First-principles data

Q: What does transition-state theory on r2SCAN+rVV10 give for the reaction [C5H14NSi]* + InMe3 → Me* + [C5H14NSi]InMe2* (InMe3 = trimethylindium) at a full inhibitor layer of (dimethylamino)trimethylsilane (bound by SiMe3(NMe2) → SiC5H14N* + ½ H2; 2.0 per nm²) on bare (110) face of molybdenum (1.54 nm² periodic slab, gas held at 10 Pa) (remark: not checked against measurements; from a constrained structure, not a true saddle; the product can fall back, so it assumes a further step that takes 1 s; with estimated vibrations)?
A: The log10 of the net rate per site in s⁻¹ at 150 °C, ignoring competing reactions is -16.2, the log10 of the net rate per site in s⁻¹ at 250 °C, ignoring competing reactions is -15.9 and the log10 of the net rate per site in s⁻¹ at 350 °C, ignoring competing reactions is -15.7.

Q: What does DFT-PBEsol give for AlB2-type lutetium diboride [#191] (relaxed using the r2SCAN functional)?
A: The areal ballistic conductance for transport normal to the (0001) plane is 0.649 ×10¹⁵ S/m², the areal ballistic conductance for transport normal to the (10-10) plane is 0.753 ×10¹⁵ S/m², the areal ballistic conductance for transport normal to the (11-20) plane is 0.750 ×10¹⁵ S/m² and the areal ballistic conductance for transport normal to the (10-11) plane is 0.741 ×10¹⁵ S/m².

Q: What does r2SCAN+rVV10//rev-vdW-DF2 give for bond cleavage in adsorbed SiH2Cl yielding SiHCl* + H* on the Mo/Si termination of tetragonal MoSi2(110) (remark: not checked against measurements)?
A: The energy of reaction with all species adsorbed separately is -0.18 eV.

Q: What does r2SCAN with semicore states give for an In atom (bonded to 6 O at 2.13 to 2.33 Å) in a-InGaZnO (In:Ga:Zn = 2:1:1) (quenched sample no. 5, free of defects) (remark: such values missed their lab check, which had only other elements; a learned potential made the glass)?
A: The ¹¹⁵In nuclear quadrupole coupling constant (C_Q) is -143 MHz.

Task: estimate the transition-state theory on optB88-vdW//r2SCAN+rVV10 result for the reaction O-H* + HfCl4 → O-HfCl3* + HCl at a full inhibitor layer of bis(dimethylamino)dimethylsilane (bound by SiMe2(NMe2)2 + H* → SiC4H12N* + C2H7N; 3.1 per nm²), less one molecule per cell, on non-crystalline Ta2O5 with 4.7 surface OH groups per square nanometer (1.27 nm² periodic slab, gas held at 10 Pa) (remark: not checked against measurements; one patch of a glass that a learned potential made; other bonds change too; the slab has a lower form; with estimated vibrations).
Answer: log10 of the probability of reaction per gas-surface collision at 250 °C -0.8

Q: What does r2SCAN with a full core hole give for an O atom (neighbours Ga at 1.90 Å (which has 4 O), In at 2.20 Å (7 O), In at 2.21 Å (6 O), In at 2.57 Å (6 O); 3.27 Å from the defect) at an O vacancy (charge 0; the missing O was bonded to 2 Ga and 1 Zn; nearest metals Ga at 1.4 Å, Zn at 1.4 Å, Ga at 2.1 Å, Zn at 3.5 Å and Zn at 3.6 Å) in amorphous InGaZnO4 (cooled at 3 K/ps) (1 eV broadening, energy scale calibrated to ZnO's measured peak) (remark: not checked against measurements; a learned potential made the glass)?
A: The cross section at the 1st of 4 maxima in the O K-edge NEXAFS spectrum is 1.14 Mb, the O K-edge absorption cross section at the 2nd of 4 peaks is 1.02 Mb, the photoabsorption cross-section σ at the 3rd of 4 O K-edge peaks is 0.95 Mb and the O K-edge XAS peak cross-section (peak 4 of 4) is 0.34 Mb.

Q: What does r2SCAN+rVV10//rev-vdW-DF2 give for the reaction Ni2Si(s) + SiH4(g) → 2 NiSi(s) + 2 H2(g) (remark: not checked against measurements)?
A: The reaction energy (electronic) is -0.51 eV, the reaction Gibbs energy at 200 °C with all gaseous species at partial pressures of 1 bar is -1.00 eV, the reaction Gibbs energy at 300 °C with all gaseous species at partial pressures of 1 bar is -1.09 eV and the reaction Gibbs energy at 400 °C with all gaseous species at partial pressures of 1 bar is -1.19 eV.

Task: estimate the HSE06-D3(BJ)//r2SCAN+rVV10 result for the reaction C2H5* → H* + C2H4(g) (β-hydride elimination; the group's β H atom goes to the Si atom that bore the alkyl) at the two atoms of one dimer (Si-C2H5 and Si-H) on otherwise hydrogen-covered silicon (001)-(2×1) surface (A = 2.36 nm² per surface cell) (remark: not checked against measurements).
Answer: activation energy 3.64 eV and reverse barrier from the adsorbed products 2.07 eV

Q: What does HSE06 on r2SCAN+rVV10 geometries give for Gd/F co-doped Hf0.5Zr0.5O2 (antipolar o-phase, Pbca, 3.12% Gd on cation sites, 1.56% F on anion sites) (no applied stress, one SQS realization with cell contents Zr16Hf15GdO63F) (remark: not checked against measurements; 4f levels left out)?
A: The shift of the highest occupied level from its position in the polar Pca2_1 phase, using anion alignment is -0.12 eV and the CBM relative to the polar Pca21 phase's CBM, anion-aligned is -0.16 eV.

Task: estimate the ωB97M(2)//PBE0-D3(BJ) result for the gas-phase reaction SiH3(NMe2) + HF → SiH2F(NMe2) + H2.
Answer: molar enthalpy of reaction, Δ_rH_m, at 298 K -143.7 kJ/mol

Task: estimate the HSE06-D3//r2SCAN+rVV10 result for AlCl3 adsorbed on bare Cu2O(111) (coverage 0.81 per nm², intact) (remark: not checked against measurements; distant slab atoms move, so it may depend on the cell's size; the surface is metastable, as it has a lower form).
Answer: E_ads (vs. ½ Al2Cl6) -3.22 eV

Task: estimate the r2SCAN+rVV10//rev-vdW-DF2 result for CH2C(CH2)NH* dissociation to CH2C(CH2)N* + H* at the (111) surface of copper (remark: the same calculation in rev-vdW-DF2 missed its lab check).
Answer: forward barrier Ea,fwd, referenced to the adsorbed reactant 1.69 eV

Task: estimate the transition-state theory on optB88-vdW//r2SCAN+rVV10 result for HfCl4 adsorbed on amorphous TiO2 with 4.1 OH per nm² (1.46 nm² cell, gas at 10 Pa) (remark: not checked against measurements; one patch of a glass that a learned potential made).
Answer: log10 θeq of the intact molecule at 250 °C, neglecting reactions 0.0

Q: What does B2GP-PLYP-D3(BJ)//ωB97X-D3(BJ) give for gaseous MoCl2(CO)⁺ (quartet, cation of: carbonyldichloromolybdenum) (remark: the doublet is spin-contaminated, so the true gap may differ much)?
A: The E_elec(S = 1/2) − E_elec(S = 3/2) is 0.34 eV.

Task: estimate the transition-state theory on optB88-vdW//r2SCAN+rVV10 (no better than guessing on published processes) result for the initial uptake of tricarbonyl(2,3-dimethylbutadiene)ruthenium after the inhibitor butanethiol (100 Pa; a layer with a one-molecule gap in each cell wherever it stays) on bare TiN(100) surface relative to an amorphous Si3N4 surface with NH2 and NH densities of 4.3 and 4.3 nm⁻² (under 10 Pa of precursor) (remark: r2SCAN+rVV10 missed its lab check on sticking probabilities; first steps on ideal surfaces, not a film's selectivity; one patch of a glass that a learned potential made; the slab has a lower form; this approach missed its lab check on selectivity; uptake on TiN(100) is rough).
Answer: lg of the uptake rate on TiN(100) relative to that on Si3N4, at 350 °C -13.9

Task: estimate the a mean-field microkinetic model on optB88-vdW//rev-vdW-DF2 (worse than guessing on published processes) result for thermal ALD of CuAl2 on Al-terminated θ-CuAl2(001) from Cu(hfac)2, then Al(CH3)3, then H2 (doses: 10 Pa for 2 s then 100 Pa for 10 s then 100 Pa for 10 s, with 5 s purges, hfac: hexafluoroacetylacetonate) (remark: this model missed its lab check; the precursor already loosens a ligand as it lands; the model has no sink for the precursor's carbon, so any that stays limits growth; saturation is unsure, as dense layers rebuild the surface; no growth of CuAl2, with solid Al2O3 favoured; that may be false, as this functional puts deposition too far uphill).
Answer: net growth per cycle of aluminum at a deposition temperature of 100 °C 0.00 atoms/nm² and net growth per cycle of copper at a deposition temperature of 100 °C 0.00 atoms/nm²